compound	case	theory	remark	result
bare GaN(10-10)	ordered monolayer of C6H6O (R-OH → RO* + H*, R = phenyl, H* on a surface anion), 2.43 molecules per nm², 2 per cell	rev-vdW-DF2	not checked against measurements	reaction energy per molecule relative to the uncoated surface and gas-phase molecules (negative = favorable) -3.12 eV; reaction energy per unit area relative to the uncoated surface and gas-phase molecules (negative = favorable) -7.6 eV/nm²
clean Al(111)	ordered monolayer of the alkyne C14H26 (R-C≡CH → RCC* + ½ H2, R = dodecyl), 4.15 molecules per square nanometre, with 2 in the computational cell	rev-vdW-DF2	not checked against measurements; a thicker slab binds a little more weakly	reaction energy per molecule relative to the uncoated surface and gas-phase molecules (negative = favorable) -1.46 eV; reaction energy per unit area relative to the uncoated surface and gas-phase molecules (negative = favorable) -6.1 eV/nm²
bare Ni(111)	ordered monolayer of the phosphonic acid C8H19O3P (R-PO(OH)2 → RPO3H* + ½ H2, R = octyl), 3.85 molecules per nm², 1 per cell	BEEF-vdW on rev-vdW-DF2 geometries	not checked against measurements	reaction energy per molecule relative to the uncoated surface and gas-phase molecules (negative = favorable) -1.39 eV; bare-substrate work function 5.28 eV
bare CoSi2(111), ending in a Si-Co-Si trilayer	ordered monolayer of the phosphonic acid C12H27O3P (R-PO(OH)2 → RPO3H* + ½ H2, R = dodecyl), 4.1 molecules per square nanometre, with 2 in the computational cell	r2SCAN+rVV10 on rev-vdW-DF2 geometries	not checked against measurements; a proton has passed between the heads, so the equation gives their average form; includes a rearrangement of the surface	reaction energy per molecule relative to the uncoated surface and gas-phase molecules (negative = favorable) -3.35 eV